{"formula": "cyclic CH2CH2CH2CH2CHCH adsorbed on the Ru(0001) surface", "xc": "RPBE//rev-vdW-DF2", "remark": "the same calculation in rev-vdW-DF2 missed its lab check", "adsorbate binding energy (negative = attractive) [eV]": 0.09, "E_f (vs. CH4(g), H2(g)) [eV]": 6.11}
{"formula": "adsorbed CH3C(CH3)N on Si-terminated CoSi2(111)", "xc": "RPBE//rev-vdW-DF2", "remark": "the same calculation in rev-vdW-DF2 missed its lab check", "formation energy referenced to gas-phase CH4, NH3 and H2 [eV]": 2.96}
{"formula": "GaN (wurtzite), Mg content 8.33% and Ti content 8.33% of cation sites", "case": "(0001) film at +2% biaxial strain, one quasi-random Ga40Mg4Ti4N48 cell, single domain", "xc": "r²SCAN", "remark": "not checked against measurements", "stiffness tensor element c11 [GPa]": 299, "stiffness tensor element c12 [GPa]": 105, "stiffness tensor element c13 [GPa]": 94, "stiffness tensor element c33 [GPa]": 298, "stiffness tensor element c44 [GPa]": 92}
{"formula": "amorphous In2O3 (a-In2O3)", "case": "O atom (bonded to 4 In; 2.53 Å from the defect) at an O vacancy holding one H (charge -1; as H on metal; the missing O was bonded to 3 In; nearest metals In at 1.4 Å, In at 1.9 Å, In at 2.3 Å, In at 3.1 Å and In at 3.8 Å)", "xc": "r²SCAN", "remark": "not checked against measurements; a learned potential made the glass; metals trap two of the electrons, and in HSE06 such forms are almost never as stable as charge +1; without the cell's charged background, about 0.2 eV higher per unit of positive charge; with the core hole its sign may differ", "ΔEB(O 1s, initial state) with respect to the pristine-film O average [eV]": 0.15, "initial-state chemical shift of the O 1s XPS binding energy from the same atom's defect-free value [eV]": 0.05}
{"formula": "a-InGaO (In:Ga = 1:5)", "case": "O atom (bonded to 3 Ga; 3.57 Å from the defect) at interstitial H (charge -1; as a hydroxyl; nearest metals Ga at 2.6 Å, Ga at 2.6 Å, Ga at 2.7 Å, Ga at 2.8 Å and Ga at 2.8 Å)", "xc": "HSE06 on r2SCAN geometries", "remark": "such values missed their lab check; a learned potential made the glass; metals trap two of the electrons, and in HSE06 such forms are almost never as stable as charge +1; includes a lasting rearrangement of the glass", "¹⁷O quadrupolar coupling constant C_Q [MHz]": 6.17}
{"formula": "isolated neutral Ta–Re diatomic system", "case": "lowest electronic state found, the interaction energy over the bare nuclei's repulsion", "xc": "scalar-relativistic r2SCAN", "remark": "not checked against measurements", "screening function φ(1 Å)": 0.00333}
{"formula": "SiF4 adsorbed on W(110), with half a layer of O in threefold hollows (2×1)", "case": "coverage 0.88 per nm², intact", "xc": "r2SCAN+rVV10", "substrate deformation energy E_def,sub [eV]": 0.00, "energy cost of distorting the adsorbate from its free geometry to its adsorbed geometry [eV]": 0.02, "interaction energy of the deformed adsorbate and surface [eV]": -0.40, "nonlocal dispersion component of E_ads [eV]": -0.23, "ΔZPE of adsorption [eV]": 0.01, "highest harmonic vibrational frequency of the adsorbate [1/cm]": 1022}
{"formula": "wurtzite GaN", "sg": "P63mc", "case": "F on N's site next to F on N's site, in its lowest form at each charge", "xc": "DD-r2SCAN", "remark": "not checked against measurements", "lowest diagonal component of the elastic dipole tensor in its principal axes, for charge state +2 and a Fermi level at the valence band edge (positive if it swells the crystal) [eV]": 6.0, "intermediate principal value of the force dipole tensor (elastic dipole, positive for dilation of the crystal) in the +2 charge state, EF at the valence band top [eV]": 12.1, "maximum principal elastic dipole, charge +2, EF − E_VBM = 0 (positive for expansion) [eV]": 23.9}
{"formula": "the reaction CNH2* → CNH* + H* on Al-terminated θ-CuAl2(001)", "xc": "RPBE//rev-vdW-DF2", "reaction barrier measured from the adsorbed reactant [eV]": 1.36}
{"formula": "metal–ferroelectric–metal stack (P4mm BaTiO3 (001) film, TiN (001) electrodes, short-circuited)", "case": "17 cation planes thick, ending in BaO, rock-salt TiN strained to fit the film, abrupt single-domain model", "xc": "TASK on r2SCAN+rVV10 geometries", "remark": "the same calculation in r2SCAN+rVV10 missed its lab check; the electrode is strained by up to 6.1%; carriers spilled into the film in r2SCAN+rVV10, so barriers and fields reflect a pinned band edge, not the interface; includes any change in the interface's bonding", "ΔΦB for electrons (P away from electrode − P toward electrode) [eV]": -0.48}
{"formula": "isolated neutral B–Nb diatomic system", "case": "lowest electronic state found, spin-unrestricted", "xc": "scalar-relativistic r2SCAN", "S² expectation value at an internuclear distance of 0.125 Å": 2.00, "S² expectation value at an internuclear distance of 0.15 Å": 2.00, "S² expectation value at an internuclear distance of 0.2 Å": 2.00, "S² expectation value at an internuclear distance of 0.25 Å": 2.00, "S² expectation value at an internuclear distance of 0.3 Å": 2.01, "S² expectation value at an internuclear distance of 0.35 Å": 2.01}
{"formula": "ScF3(100) at its fivefold site", "case": "reaction Sc* + 3 F* + 2 CO(g) → Sc vacancy + ScF3(CO)2(g) at a top Sc atom (originally bonded to 5 F), 1.62 nm² cell", "xc": "ωB97M-V//r2SCAN+rVV10", "remark": "not checked against measurements; the vacancy's form may be peculiar to r2SCAN+rVV10", "overall ΔE per removed atom [eV]": 4.44}
{"formula": "beta-gallium(III) oxide", "sg": "C2/m", "case": "H(i) defect, charge +1, no free-carrier scattering, averaged over directions", "xc": "r2SCAN + T-matrix and Boltzmann transport", "remark": "this method missed its lab check on dopants that give free carriers; the defect's scattering is probably a little low", "lattice thermal conductivity κL (300 K, 1e17 defects/cm³) [W/(m·K)]": 18.7, "lattice thermal conductivity at room temperature for a defect concentration of 1 × 10¹⁸ cm⁻³ [W/(m·K)]": 18.7, "phonon thermal conductivity at room temperature and a defect density of 1 × 10¹⁹ cm⁻³ [W/(m·K)]": 18.6, "κ_latt(300 K) at a defect concentration of 1×10²⁰ cm⁻³ [W/(m·K)]": 17.5, "phononic thermal conductivity at room temperature with 1 × 10²¹ defects per cubic centimetre [W/(m·K)]": 13.3}
{"formula": "AlMo3", "sg": "Pm-3n", "case": "randomly placed Al atoms on Mo sites, 3.1 per 100 lattice sites, or 4% of the Mo sites", "xc": "r2SCAN on PBEsol geometries", "approximate Al share of the projected DOS at the Fermi level [%]": 1, "approximate Mo share of the projected DOS at the Fermi level [%]": 99}
{"formula": "e + AuCl(PH3) → Cl + Au(PH3)+ + 2e (dissociative ionization, gas phase)", "xc": "r2SCAN-D4//ωB97X-D3(BJ)", "remark": "not checked against measurements", "0 K thermochemical limit for the reaction [eV]": 11.19}
{"formula": "reaction in water in which ethaneperoxoic acid oxidizes the germanium cluster model GeH(GeH3)2-H at its Ge–H bond", "case": "3 further explicit waters, etchant at 1 mol/L, one-step oxidation", "xc": "ωB97M-V/SMD//B3LYP-D4", "remark": "this method missed its lab check; probably too high, as this functional overestimates saddles with a long O-O bond", "electronic energy of the transition state relative to the separated reactants (Ge-O forms, H-O forms, Ge-H breaks, O-O breaks and 2 H transfers) [kJ/mol]": 78.2}
{"formula": "Si(nPr)Cl3 adsorbed on Si(100)-(2×1), with one H on each dimer atom", "case": "coverage 0.85 per nm², intact", "xc": "ωB97M-V//r2SCAN+rVV10", "remark": "not checked against measurements", "electronic adsorption energy ΔE_ads, exothermic negative [eV]": -0.51}
{"formula": "β-silicon nitride", "case": "(Hf(Si) + P(Si)) complex, charge -3, C1 symmetry, atom: the defect's P, with 2 N as neighbours", "xc": "r²SCAN", "remark": "further local modes may be missing", "on-site force constant along the stiffest axis (all other atoms fixed) [eV/Å²]": 19.4, "on-site IFC (intermediate axis, other atoms fixed) [eV/Å²]": 14.8, "on-site IFC (softest axis, other atoms fixed) [eV/Å²]": 8.89}
{"formula": "orthorhombic palladium monosilicide", "case": "r2SCAN structure, axes b < a < c", "xc": "LAK + Boltzmann transport with a constant mean free path", "remark": "not checked against measurements", "transverse Lorentz-force magnetoresistance Δρ/ρ (mean over three axes, B × MFP = 100 T nm) [%]": 1.4, "transverse Lorentz-force magnetoresistance Δρ/ρ (mean over three axes, B × MFP = 1000 T nm) [%]": 31, "orbital Δρ/ρ (B ∥ I, three-axis average, Bℓ = 100 T nm) [%]": 0.50, "orbital Δρ/ρ (B ∥ I, three-axis average, Bℓ = 1000 T nm) [%]": 11}
{"formula": "bare Pt(111) surface", "case": "reaction MoO2Cl2 → MoO2Cl* + Cl* at a full inhibitor layer of trimethoxy(propyl)silane (bound by Si(nPr)(OMe)3 → SiC6H15O3* + ½ H2; 1.8 per nm²), 1.67 nm² cell", "xc": "r2SCAN+rVV10", "remark": "not checked against measurements; from a constrained structure, not a true saddle; the top may be a constrained point on the way into the layer", "apparent barrier (transition state vs. separated reactants) [eV]": -0.56, "ΔETS = ETS(with inhibitor) − ETS(without inhibitor), best site on each surface [eV]": 1.04}
{"formula": "Cd3Au", "sg": "P63cm", "case": "r2SCAN structure", "xc": "PBEsol + Boltzmann transport with a constant mean free path", "remark": "the same calculation in r2SCAN missed its lab check", "295 K ordinary Hall coeff. (low field, B along a, − for electrons, + for holes) [×10⁻¹⁰ m³/C]": 2.64, "normal Hall coefficient at 295 K in a weak magnetic field parallel to c (negative for n-type conduction) [×10⁻¹⁰ m³/C]": -2.07, "direction-averaged initial slope dρ_H/dB of the ordinary Hall resistivity at 295 K (negative if electron-like) [×10⁻¹⁰ m³/C]": 1.07}
{"formula": "antiparallel bilayer of H-MoTe2 sliding from AbA BaB to AbA CbC stacking", "case": "sites lettered from the bottom, anions in capitals", "xc": "optB86b-vdW", "remark": "not checked against measurements", "in-plane lattice constant held at the single-layer value [Å]": 3.518}
{"formula": "amorphous In-Ga-Zn-O (In:Ga:Zn = 10:1:1)", "case": "In atom (bonded to 5 O and 1 H; to 5 O without the defect; 2.24 Å from the defect) at interstitial H (charge -1; as H on metal; nearest metals In at 1.9 Å, In at 2.2 Å, In at 2.5 Å, In at 3.4 Å and In at 3.6 Å)", "xc": "HSE06 on r2SCAN geometries", "remark": "such values missed their lab check, which had only other elements; a learned potential made the glass; usually not the lowest form at this charge; includes a lasting rearrangement of the glass", "¹¹⁵In nuclear quadrupole coupling constant (C_Q) [MHz]": 184}
{"formula": "4H-SiC", "sg": "P63mc", "case": "Cu on Si's site, 4H polytype, charge 0, spin 3/2, on the hexagonal site of Si, about C3v symmetry, nucleus: Cu with 4 C at 2.01 to 2.02 Å, part of the defect and with the most spin", "xc": "DD-PBE0 on HSE06 geometries", "remark": "transition-metal guests' couplings missed their lab check; the orbital term is left out, and may be large", "⁶³Cu anisotropic hyperfine constant b (A∥ = a + 2b) [MHz]": 0.07}
{"formula": "gaseous CoOCl⁺", "case": "cation of: chlorooxocobalt", "xc": "ωB97M-V//ωB97X-D3(BJ)", "remark": "a ground state's spin is unsure", "ground-state 2S + 1 value": 4}
{"formula": "amorphous In-Ga-Zn-O (In:Ga:Zn = 3:1:1)", "case": "O atom (bonded to 1 In, 1 Ga and 1 Zn; 2.63 Å from the defect) at an O vacancy (charge 0; the missing O was bonded to 1 In and 2 Ga; nearest metals Ga at 1.6 Å, In at 1.7 Å, Ga at 2.4 Å, Zn at 2.6 Å and In at 3.4 Å)", "xc": "r²SCAN", "remark": "such values missed their lab check; a learned potential made the glass; the sign means little, as η is near 1", "¹⁷O quadrupolar coupling constant C_Q [MHz]": 3.58, "asymmetry parameter of the nuclear quadrupole interaction": 0.99}
{"formula": "IGZO", "sg": "P2/m", "case": "(Li(Zn) + N(O)) complex, Ga and Zn ordered in rows, charge +3, spin 1/2, on the O site with 2 Ga and 2 Zn at a mean 1.99 Å, about C1 symmetry, nucleus: Zn with 4 O at 1.93 to 2.16 Å, 3.01 Å from the atom with the most spin", "xc": "DD-PBE0 on HSE06 geometries", "eQV_zz/h (⁶⁷Zn) [MHz]": 49.7, "net spin within the atom's Voronoi cell [electrons]": 0.002}
{"formula": "gas-phase reaction InMe2(iBu) → InHMe2 + Me2C=CH2", "xc": "transition-state theory on r2SCAN-D4//PBE0-D3(BJ)", "remark": "not checked against measurements", "decadic logarithm of k∞ in s⁻¹ at a temperature of 200 °C": -0.6, "decadic logarithm of k∞ in s⁻¹ at a temperature of 300 °C": 1.7, "decadic logarithm of k∞ in s⁻¹ at a temperature of 400 °C": 3.4}
{"formula": "gas-phase reaction Ge(NH2)2 → Ge(NH2) + NH2", "xc": "a collision-limit estimate on PBE0-D3(BJ)", "remark": "not checked against measurements", "log₁₀ of the upper-bound high-pressure-limit rate coefficient in s⁻¹ at 200 °C": -20.2, "log₁₀ of the upper-bound high-pressure-limit rate coefficient in s⁻¹ at 300 °C": -13.6, "log₁₀ of the upper-bound high-pressure-limit rate coefficient in s⁻¹ at 400 °C": -9.0}
{"formula": "shorted metal-ferroelectric-metal structure of Pca2_1 Hf0.5Zr0.5O2(001) with O-terminated RuO2(100) as top and bottom electrodes", "case": "8 cation planes thick, ordered alloy, rutile RuO2 strained to fit the film, abrupt single-domain model, polarization counted from cubic fluorite, at the interface that the polarization points toward", "xc": "r2SCAN+rVV10", "remark": "not checked against measurements; the film became distorted at an interface; the film reconstructed here", "N_contacts/A for O(film)–Ru(electrode) [per nm²]": 7.6, "length of the shortest contact between oxygen in the film and ruthenium in the electrode [Å]": 1.85, "interatomic distance averaged over O(film)···Ru(electrode) contacts [Å]": 2.00, "N_contacts/A for Hf(film)–O(electrode) [per nm²]": 5.0, "length of the shortest contact between hafnium in the film and oxygen in the electrode [Å]": 2.03, "interatomic distance averaged over Hf(film)···O(electrode) contacts [Å]": 2.10}
{"formula": "rearranged F-bearing amorphous Al2O3 surface at an adsorbed HF coverage of 0.9 nm⁻²", "case": "removal of one surface atom as AlF3(g), 1.11 nm² cell", "xc": "HSE06//r2SCAN+rVV10", "remark": "not checked against measurements; a rebuilt layer, which a real surface needn't reach; an upper bound; one patch of a glass that a learned potential made", "removal energy at the easiest site found, with any ligands taken from the surface [eV]": 3.64}
{"formula": "gaseous VO2Br", "case": "name: bromodioxovanadium", "xc": "ωB97M-V//ωB97X-D3(BJ)", "V-centred 3d character of the orbital holding the additional electron in the structurally relaxed anion [%]": 72, "V-centred 4s character of the orbital holding the additional electron in the structurally relaxed anion [%]": 13, "O-centred 2p character of the orbital holding the additional electron in the structurally relaxed anion [%]": 13, "root-mean-square orbital radius r_rms of the excess electron (relaxed anion) [Å]": 1.2}